DFT results

- CNH2 on Al-terminated Al3Ti(110): rev-vdW-DF2 net Bader charge on the adsorbate -1.99 e, work function change on adsorption (one adsorbate per 1.4 nm²) -0.38 eV, highest harmonic wavenumber of the adsorbate 3341 cm-1
- Ni(CO)4 adsorbed on bare Cu(111), coverage 1.14 per nm², intact: vdW-DF2 (remark: the same calculation in r2SCAN+rVV10 missed its lab check) adsorption energy (negative if bound) -0.34 eV
- amorphous Si3N4 with surface densities of 4.3 NH2 and 4.3 NH per nm², reaction [C7H5O2]* + Ru(EtCp)2 → EtCp* + [C7H5O2]Ru(EtCp) (Ru(EtCp)2 = bis(ethylcyclopentadienyl)ruthenium) at a full inhibitor layer of benzoic acid (bound by PhCOOH + NH2* → C7H5O2* + NH3; 4.3 per nm²), supercell area 1.16 nm², p_gas = 10 Pa: transition-state theory on optB88-vdW//r2SCAN+rVV10 (remark: not checked against measurements; from a constrained structure, not a true saddle; its edge-sharing tetrahedra may be unusually reactive; one patch of a glass that a learned potential made; the final products' energy is unknown; the slab has a lower form; with estimated vibrations) log10 of the net rate per site in s⁻¹, ignoring competing reactions (150 °C) -121.2, log10 of the net rate per site in s⁻¹, ignoring competing reactions (250 °C) -98.3, log10 of the net rate per site in s⁻¹, ignoring competing reactions (350 °C) -82.7
- a-In-Zn-O (cation ratio In:Zn = 1:2), In atom (neighbours O at 2.08, 2.13, 2.14 and 2.19 Å; nearest metal Zn at 3.09 Å; 1.88 Å from the defect) at an O vacancy (charge +1; the missing O was bonded to 4 In; nearest metals In at 1.9 Å, In at 2.1 Å, In at 2.5 Å, Zn at 2.9 Å and In at 2.9 Å): HSE06 on r2SCAN geometries (remark: not checked against measurements; a learned potential made the glass; it may ionize in a larger cell; this method's Ga and In couplings were 30 to 70% too small in two measured radicals; the isotropic part lacks core polarization; this form is never the stable one in HSE06) isotropic ¹¹⁵In hyperfine coupling 1015 MHz, principal ¹¹⁵In hyperfine value (smallest in size) 981 MHz, principal ¹¹⁵In hyperfine value (middle in size) 987 MHz, principal ¹¹⁵In hyperfine value (largest in size) 1078 MHz
- gas-phase dissociation ZnMe(OiPr)⁺ → ZnMe + OiPr⁺ (rearranged): ωB97M-V//ωB97X-D3(BJ) (remark: not checked against measurements; unsure, as CCSD(T) disagrees) dissociation energy at 0 K 0.56 eV
- gaseous SnCl4(C2H4): PBE0-D3(BJ) Sn-Cl distance (centre to ligand) 2.290 Å, shortest Sn-C distance (centre to ligand) 3.814 Å, longest Sn-C distance (centre to ligand) 3.819 Å, intrinsic atomic orbital charge on the central Sn 1.30 e, Bader charge on the central Sn 2.08 e
- a-HfO2 with a surface OH coverage of 6.7 per nm², reaction O-H* + WF6 → O-WF5* + HF, supercell area 1.19 nm², p_gas = 10 Pa: transition-state theory on rev-vdW-DF2//r2SCAN+rVV10 (remark: not checked against measurements; one patch of a glass that a learned potential made) Arrhenius activation energy of desorption of the gaseous product (250 °C) 0.59 eV, log10 of the rate constant of desorption of the gaseous product in s⁻¹ (250 °C) 10.5
- unsupported 4-cation-layer slab model of the rutile (P42/mnm) GeO2 (110) surface, 2 by 1 cell, each surface having taken up 4 H2O for every 36 Å²: LDA on r2SCAN+rVV10 geometries (remark: not checked against measurements; some molecules are loosely bound and turn easily; sensitive to the arrangement of H) magnitude of the difference between its faces' vacuum levels 0.01 eV
- the aqueous cleavage of the Si-N bond of Si(NH2)3-N(CH3)2 (a cluster model of SiCN) by HF, 3 further explicit waters, etchant at 1 mol/L, associative path: LC-ωPBE-D3(BJ)/SMD//B3LYP-D4 (remark: this method missed its lab check; ωB97M-V's Si-N barriers are far below those from measured etch rates) Gibbs energy barrier at 25 °C (largest rise from the reactants or any minimum reached first) 26.9 kJ/mol, log10 of the Eyring rate per bond in s⁻¹ (25 °C, 1 mol/L of etchant) 8.1
- amorphous InGaZnO_x (In/Ga/Zn molar ratio 1/3/2), O atom (bonded to 1 In, 1 Ga and 1 Zn at 1.87 to 2.05 Å), defect-free, melt-quenched sample 7: r2SCAN with semicore states (remark: such values missed their lab check; a learned potential made the glass) quadrupole coupling C_Q of ¹⁷O 3.54 MHz
- α-cristobalite SiO2(101) surface with 2.4 trimethylsiloxy and 2.4 OH groups per nm², band of the antisymmetric deformation of CH3 bonded to Si (24 modes per cell), lateral cell size 1.6 nm²: GGA-PBEsol (remark: not checked against measurements; one of several forms of this termination; rough, from few k-points) infrared intensity (per cell, summed over both in-plane directions) 91 km/mol
- oxygen vacancy in TiN(001)/a-HfO2/TiN(001) stack with oxygen content raised by 5.2 atoms per nm², 5.6 angstrom from the electrode's outer atomic plane at interface no. 2, inside non-crystalline HfO2, bonding partners 3 Hf, 8.6×10¹³ per square centimetre: LAK (remark: one site in one model; the defect moves or rebonds away from this site; includes another atom's leaving its site; includes a wider rearrangement of the stack; not checked against measurements) formation energy at the electrode's Fermi level (against O2 molecules) 1.98 eV, scavenging energy to move this site's O into the electrode (negative if favourable) (on an inner site of the electrode's N, which is pushed towards the interface or into it) 2.60 eV, energy to move this site's O to the nearer interface (negative if favourable) 0.36 eV
- IGZO (P2/m, #10), missing In atom (V_In), Ga and Zn ordered in rows, charge 0, spin 1/2, on the In site with 6 O at a mean 2.19 Å, about C1 symmetry, nucleus: O with 1 Ga at 1.87 Å and 2 Zn at 1.95 to 1.97 Å, 3.55 Å from the atom with the most spin: HSE (remark: the state is in doubt) net p spin on the atom (in its PAW sphere) 0.011 electrons
- loss of one B atom from adsorbed BBB to the Ir(211) surface, leaving B2* and B*: harmonic transition-state theory on RPBE//rev-vdW-DF2 (remark: the saddle has no imaginary mode on a rigid slab; the surface itself rearranges; the barrier may be too low, as DFT didn't follow the whole path) log10 of the forward rate constant in s⁻¹ (200 °C) 11.9, log10 of the forward rate constant in s⁻¹ (300 °C) 12.0, log10 of the forward rate constant in s⁻¹ (400 °C) 12.1, log10 of the backward rate constant in s⁻¹ (300 °C, per site at unit coverages) 4.5
- P on S's site in free-standing monolayer MoSSe (Janus 2H): rev-vdW-DF2 (remark: not checked against measurements) formation energy when neutral (from black P and α-S) 1.88 eV
- wurtzite Al0.75Sc0.25N with Hf on 6.25% of the cation sites and compensating vacancies on 2.08% of the cation sites, stress-free, one quasi-random Al32Sc12Hf3N48 cell: GGA-PBEsol static permittivity perpendicular to c (at fixed strain) 10.02, static permittivity along c (at fixed strain) 16.12
- hydroxylated (0001) surface of α-Al2O3 with a bridging OH density of 15.3 nm⁻², Al atom (bonded to Cl, and to O of the surface) of intact adsorbed AlCl, adsorbed at a surface density of 0.73 × 10¹⁴ per cm²: r2SCAN+rVV10 (remark: partly dissociated, with a bond stretched by over 18%) bond length Al-Cl 2.54 Å, bond length Al-O (to the surface) 2.01 Å, height above the adsorbate-free surface's top heavy atom 1.8 Å
- decomposition of *Si3H8 to *SiH3SiH2 and *SiH3 over ScSi(010) terminated by both Sc and Si (lattice constants c < a < b): RPBE//rev-vdW-DF2 (remark: it probably has a faster way to split) activation barrier from the adsorbed reactant 0.07 eV, energy of the transition state relative to the gas-phase reactant -0.87 eV
- gaseous Ni(C12H28NP2Se)2 (C12H28NP2Se has SMILES CC(C)P(N=P([Se-])(C(C)C)C(C)C)C(C)C), from the crystal with space group P21/c, 2 formula units per primitive cell: r2SCAN on an unrelaxed geometry taken from a crystal energy of the S = 1 state relative to the S = 0 state 129 kJ/mol
- La2Si2O7 glass, reaction Si-O + H2O → Si-OH + H-O of one molecule with one Si-O bond, at one 1.59 Å bond picked for a low transition state, with the attacked Si bonded to 4 O, and the leaving O to 1 Si and 2 La at angles of 105° and 141° to the bond, in the product: r2SCAN+rVV10 (remark: a learned potential made the glass; other bonds change too; the attacked bond doesn't fully break) Bader charge of the attacked Si 3.23 e, Bader charge of the leaving O -1.45 e, Bader charge of the molecule's O -1.46 e, Bader charge of the transferred H 0.64 e
- interstitial H near the interfaces of the HfO2/SiO2 stack on Si(001), in amorphous SiO2, 0.2 Å from interface 1 (SiO2 on the top Si(001) surface), bonded to 2 Si for q = +1 and 1 Si for q = -1: HSE (remark: one site in one model; a metastable level; its depth differs with its charge; this method missed its lab check; includes rebonding) vertical level above valence band of Si (charge 0 to +1) 0.20 eV, relaxation energy after the vertical transition (charge 0 to +1) 0.59 eV, mass-weighted displacement ΔQ between the charge states (+1/0) 9.7 amu^½ Å
- H interstitial in an amorphous In-Ga mixed oxide (In:Ga = 1:1 by moles of metal), Δμ = 0 relative to ½H2, EF = CBM, sample 5 with 180 atoms: DD-PBE0 (remark: a learned potential made the glass; not checked against measurements; includes a lasting rearrangement of the glass) formation energy at the most stable site (charge -1, as a hydroxyl beside two trapped electrons) -0.15 eV
- missing O atom near the interface of amorphous HfO2 with amorphous InGaZnO4, 1.1 Å into the amorphous HfO2 from interface 1, total charge 0, reaction: the O vacancy + H2 → 2 H on its cations: HISS (remark: one path at one site in one model; may include a change elsewhere in the stack; not checked against measurements) energy of the final state relative to the neutral site alone and H2 in the gas -2.08 eV
- the reaction SiH2OC(CH3)(CHC(CH3)(O))* → SiHOC(CH3)(CHC(CH3)(O))* + H* on Si-terminated MnP-type RhSi(011) (axes b < a < c): rev-vdW-DF2 (remark: this method missed its lab check) activation barrier from the adsorbed reactant 0.21 eV
- 4H-silicon carbide, P-C pair (P_Si–C_i), 4H polytype, charge +1, spin 1, on the hexagonal site of Si, about Cs symmetry, nucleus: C with 4 Si at 1.84 to 1.90 Å, 3.67 Å from the atom with the most spin, mean of 2 alike: DD-PBE0 on HSE06 geometries isotropic ¹³C hyperfine coupling a 13.6 MHz, axial ¹³C hyperfine coupling b (A∥ = a + 2b) 1.70 MHz, net spin on the atom (in its Voronoi cell) 0.033 electrons
- gaseous WO2Br: PBE0-D3(BJ) dipole moment 2.51 D, HOMO energy -7.84 eV, calculated HOMO-LUMO gap 3.98 eV, zero-point energy 17.5 kJ/mol, standard entropy at 298 K 339 J/(mol K)
- gaseous FeCl(CO)4⁻, singlet, anion of: tetracarbonylchloroiron: ωB97X-D3(BJ) Hirshfeld charge on the Fe atom -0.13 e, Hirshfeld charge on the Cl atom -0.37 e, least positive Hirshfeld charge on one carbonyl ligand -0.13 e, most positive Hirshfeld charge on one carbonyl ligand -0.11 e
- gas-phase dissociation Si(NEt2)(OMe)3 → Si(OMe)3 + NEt2: PBE0-D3(BJ)//ωB97X-D3(BJ) (remark: not checked against measurements) bond dissociation energy at 0 K 4.12 eV
- CH3CH2I(ads) on Pt(111): r2SCAN+rVV10//rev-vdW-DF2 (remark: the same calculation in rev-vdW-DF2 missed its lab check) adsorption energy (negative if bound) -1.47 eV, formation energy (against CH4(g), HI(g) and H2(g)) -0.09 eV
- vacancy-compensated Mg-doped Pca2₁ HfO2, Mg on 3.12% of cation sites and vacancies on 1.56% of O sites, (111) film with εxx = εyy = +2% in the film plane, one quasirandom Hf31MgO63 supercell, monodomain, index 1 for the long axis, index 3 for the polarization direction relative to fluorite: r²SCAN (remark: not checked against measurements) elastic constant C11 254 GPa, elastic constant C22 375 GPa, elastic constant C33 380 GPa, elastic constant C23 109 GPa, elastic constant C13 59 GPa, elastic constant C12 86 GPa
- aqueous conversion of [Ce(SO4)2(H2O)5] (distorted capped square antiprismatic, singlet, ligand bound by 4 sulfuryl O) to [Ce(SO4)2(H2O)4] (dodecahedral, singlet, ligand bound by 4 sulfuryl O), balanced by liquid water; ligand, in any protonation state: sulfate: r2SCAN-D4/SMD//B3LYP-D4 with no outer waters (remark: not checked against measurements) standard Gibbs energy change at 25 °C 8.4 kJ/mol
- Pt vacancy on Al-terminated fluorite PtAl2(111), without reconstruction, thermodynamically most stable termination: r2SCAN + transition-state theory with r2SCAN vibrations (remark: this method missed its lab check on pure metals' adatoms) log10 of the defect's own diffusion coefficient in cm²/s at 300 °C -20.2, log10 of the surface mass-transport diffusivity δD in cm³/s at 100 °C (stoichiometric crystal) -59.4, log10 of the surface mass-transport diffusivity δD in cm³/s at 300 °C (stoichiometric crystal) -41.5, log10 of the surface mass-transport diffusivity δD in cm³/s at 400 °C (stoichiometric crystal) -36.5